crystal; symmetry; theory; phonon free energy at 50 K [meV/atom]; phonon free energy at 100 K [meV/atom]; phonon free energy at 200 K [meV/atom]; phonon free energy at 298 K [meV/atom]; phonon free energy at 600 K [meV/atom]; phonon free energy at 1000 K [meV/atom]
monoclinic BrH2O6RbSe2Zn; P2/c; r2SCAN meta-GGA; 94; 90; 76; 54; -46; -231